DFT results

Crystal, Method, Remark, Insulator density [g/cm³], Insulator's optical permittivity
film of amorphous SixSn1−xO2 (x = 0.9) on 1L-MoSe2, r2SCAN, a learned potential made the glass; this method failed its lab check, 2.541, 2.222
film of amorphous TixHf1−xO2 (x = 0.6) on GaSb, r2SCAN, a learned potential made the glass; this method failed its lab check, 5.607, 4.509
film of amorphous Ge2Sc2O7 on Si, r2SCAN, a learned potential made the glass; this method failed its lab check, 3.798, 3.318
film of amorphous Ta0.5Y0.5O1.45N0.36 on 4H-SiC, r2SCAN, a learned potential made the glass, 6.730, 4.470
film of amorphous TixSi1−xO2 (x = 0.6) on 4H-SiC, r2SCAN, a learned potential made the glass, 2.701, 3.243
film of amorphous GexHf1−xO2 (x = 0.6) on GaN, r2SCAN, a learned potential made the glass, 5.811, 3.261
film of amorphous Si0.8Al0.2N1.27 on GaN, r2SCAN, a learned potential made the glass, 2.763, 3.829
amorphous Zr1O1.71N0.19 on 3C-SiC, r2SCAN, a learned potential made the glass; this method failed its lab check, 5.186, 4.748
film of amorphous P2Zr2O9 on GaAs, r2SCAN, a learned potential made the glass; this method failed its lab check, 3.295, 2.894
amorphous Mg2Sc2O5 on GaN, r2SCAN, a learned potential made the glass, 3.302, 3.541
film of amorphous Si0.9B0.1O1.95 on 4H-SiC, r2SCAN, a learned potential made the glass, 2.232, 2.149
film of amorphous Ga0.8La0.2O1.5 on GaN, r2SCAN, a learned potential made the glass, 5.166, 3.494
amorphous La0.9B0.1O1.5 on 4H-SiC, r2SCAN, a learned potential made the glass, 5.810, 3.988
film of amorphous SnxSi1−xO2 (x = 0.9) on InGaAs2, r2SCAN, a learned potential made the glass; this method failed its lab check, 5.418, 3.654
amorphous Al0.5Si0.5N1.17 on Si, r2SCAN, a learned potential made the glass; this method failed its lab check, 2.800, 3.955
film of amorphous Ga0.7Al0.3O1.5 on GaN, r2SCAN, a learned potential made the glass, 4.323, 3.113
film of amorphous Hf0.8Ca0.2O1.8 on GaN, r2SCAN, a learned potential made the glass, 7.705, 3.815
amorphous Lu0.9Al0.1O1.5 on GaP, r2SCAN, a learned potential made the glass; this method failed its lab check, 8.917, 3.624
film of amorphous SiO1.22N0.52 on SiGe, r2SCAN, a learned potential made the glass; this method failed its lab check, 2.412, 2.592
film of amorphous Hf0.7Sn0.3O1.71N0.19 on 4H-SiC, r2SCAN, a learned potential made the glass, 7.992, 4.220
film of amorphous Y0.8Si0.2O1.16N0.29 on 4H-SiC, r2SCAN, a learned potential made the glass, 4.626, 3.955
film of amorphous PYO4 on InGaAs2, r2SCAN, a learned potential made the glass; this method failed its lab check, 3.632, 2.812
amorphous Sm0.9Ti0.1O1.33N0.15 on 4H-SiC, r2SCAN, a learned potential made the glass, 6.717, 4.251
amorphous Ga0.9Si0.1O1.55 on 4H-SiC, r2SCAN, a learned potential made the glass, 4.501, 3.117